Simulation summary

We ran DFT (PBEsol) on Li_i^{0} in zinc-blende beryllium selenide in F-43m (Se-rich limit, 54-atom supercell) (remark: doubtful) and found that its formation enthalpy is 1.18 eV.
When a neutral C-on-Al antisite in antiperovskite Sc3AlC in Pm-3m (40-atom cell, from the pure elements) is calculated with DFT (PBE), the formation enthalpy is 3.30 eV.
When Li_i^{0} in Na6SbBi in P-6m2 (relative to the pure elements, supercell of 24 atoms) is calculated with rVV10 (remark: doubtful: it includes the strain energy of another functional's geometry), the formation enthalpy is 0.39 eV.
We ran SevenNet-0 (machine-learned potential) on a neutral Sb-on-In antisite (next to 3 P and 1 Sb) in In3GaP3Sb in Pm (32-atom cell, from the pure elements) and found that its formation enthalpy is 0.81 eV.
When a neutral S vacancy in MnS in R-3m (28-atom cell, Mn-rich) is calculated with PET-OMat-S (machine-learned potential), the formation enthalpy is 1.61 eV.
We ran SevenNet-0 (machine-learned potential) on Sb_Ga^{0} in CuAu-ordered In0.5Ga0.5Sb in P-4m2 (relative to the pure elements, supercell of 32 atoms) and found that its formation enthalpy is 0.71 eV.
When Pd_Si^{0} (next to 6 Co, 1 Pd and 6 Si) in Co3PdSi4 in R3 (relative to the pure elements, supercell of 32 atoms) is calculated with DFT (r2SCAN) (remark: doubtful: it includes the strain energy of another functional's geometry), the formation enthalpy is 0.54 eV.
We ran r2SCAN+D3(BJ) on W_Ta^{0} in TaWS3Se in P3m1 (relative to the pure elements, supercell of 24 atoms) and found that its formation enthalpy is 0.81 eV.
When V_Sn^{0} in ordered Sn0.25Si0.25Ge0.5 in R3m (relative to the pure elements, supercell of 28 atoms) is calculated with SevenNet-0 (machine-learned potential), the formation enthalpy is 0.81 eV.
When V_As^{0} (site 5 of 6) in InGa2Al3As6 in Pm (relative to the pure elements, supercell of 24 atoms) is calculated with DFT-LDA (remark: doubtful: it includes the strain energy of another functional's geometry), the formation enthalpy is 2.68 eV.
We ran DFT (PBE) on V_S^{0} (site 2 of 3) in ordered HfSnS1.5Se2.5 in Pm (relative to the pure elements, supercell of 24 atoms) (remark: doubtful: it includes the strain energy of another functional's geometry) and found that its formation enthalpy is 1.23 eV.
We ran DFT (PBEsol) on V_Ge^{0} (site 1 of 11) in Ge11Si3 in P1 (Si-rich limit, 42-atom supercell) and found that its formation enthalpy is 2.97 eV.
When V_Ge^{0} in LaIr3Ge2 in P6/mmm (relative to the pure elements, supercell of 36 atoms) is calculated with DFT (r2SCAN), the formation enthalpy is 2.22 eV.
We ran DFT-LDA on V_Ta^{0} in TaWS2Se2 in P3m1 (relative to the pure elements, supercell of 24 atoms) (remark: doubtful: it includes the strain energy of another functional's geometry) and found that its formation enthalpy is 4.61 eV.
We ran DFT (PBE) on Pt_Co^{0} in RhCoPtAl3 in P4mm (relative to the pure elements, supercell of 24 atoms) and found that its formation enthalpy is -0.53 eV.
We ran DFT (PBE) on V_Ti^{0} in titanium monoselenide in Pnma (Ti-rich limit, 32-atom supercell) and found that its formation enthalpy is 1.05 eV.
When a neutral Lu vacancy in Li2LuIn in Fm-3m (32-atom cell, from the pure elements) is calculated with MACE-MPA-0 (machine-learned potential), the formation enthalpy is 0.28 eV.
When V_N^{0} (site 1 of 4) in ordered In0.75Al0.25N in Pm (relative to the pure elements, supercell of 32 atoms) is calculated with PBE+D3(BJ) (remark: doubtful: it includes the strain energy of another functional's geometry), the formation enthalpy is 2.57 eV.
We ran PET-OMat-S (machine-learned potential) on a neutral H interstitial in tetragonal BaTiO3 in P4mm (40-atom cell, from the pure elements) and found that its formation enthalpy is 3.05 eV.
When V_Hf^{0} in ordered Hf0.5Zr0.5 in P-6m2 (Zr-rich limit, 36-atom supercell) is calculated with DFT-LDA (remark: doubtful: it includes the strain energy of another functional's geometry), the formation enthalpy is 2.82 eV.
When V_B^{0} in SrAl2B2O7 in R32 (relative to the pure elements, supercell of 36 atoms) is calculated with DFT (PBEsol), the formation enthalpy is 11.21 eV.
We ran DFT-LDA on K_Bi^{0} in KBi2 in Fd-3m (Bi-rich limit, 24-atom supercell) (remark: doubtful: it includes the strain energy of another functional's geometry) and found that its formation enthalpy is 1.07 eV.
When V_Al^{0} in In2AlN3 in P3m1 (relative to the pure elements, supercell of 24 atoms) is calculated with DFT (r2SCAN), the formation enthalpy is 7.92 eV.
We ran DFT (PBE) on a neutral Fe vacancy (next to 8 Fe and 4 Ni) in Fe3Ni2 in C2/m (30-atom cell, Ni-rich) and found that its formation enthalpy is 1.68 eV.
We ran PET-OMat-S (machine-learned potential) on V_S^{0} in NaCl-type yttrium monosulfide (Y-rich limit, 32-atom supercell) and found that its formation enthalpy is 0.04 eV.
When V_Al^{0} (site 2 of 3) in ordered Ga0.5Al0.5N in P3m1 (relative to the pure elements, supercell of 48 atoms) is calculated with PET-OMat-S (machine-learned potential), the formation enthalpy is 8.66 eV.
We ran DFT-LDA on Au_Ni^{0} (next to 1 Au, 3 Cu, 6 Ni and 4 Sn) in Ni4AuCuSn2 in R-3m (relative to the pure elements, supercell of 32 atoms) (remark: doubtful: it includes the strain energy of another functional's geometry) and found that its formation enthalpy is 0.43 eV.
When V_Sb^{0} (site 2 of 2) in ordered GaP0.25As0.25Sb0.5 in P1 (relative to the pure elements, supercell of 32 atoms) is calculated with MACE-MPA-0 (machine-learned potential), the formation enthalpy is 1.70 eV.
We ran DFT (r2SCAN) on V_N^{0} (next to 3 Si) in Zr3Si3N8 in R3 (relative to the pure elements, supercell of 28 atoms) and found that its formation enthalpy is 5.10 eV.
We ran PET-OMat-S (machine-learned potential) on In_i^{0} in ordered In0.5Al0.5SnO3 in R3 (relative to the pure elements, supercell of 40 atoms) and found that its formation enthalpy is 2.81 eV.
We ran MS2 on V_Al^{0} (next to 6 Al and 4 Ir) in MoRu2Ir2Al4 in P3m1 (relative to the pure elements, supercell of 36 atoms) (remark: doubtful: it includes the strain energy of another functional's geometry) and found that its formation enthalpy is 1.51 eV.
When Ni_Co^{0} in HfCoNiSi2 in I-4m2 (relative to the pure elements, supercell of 25 atoms) is calculated with MACE-MPA-0 (machine-learned potential), the formation enthalpy is -0.11 eV.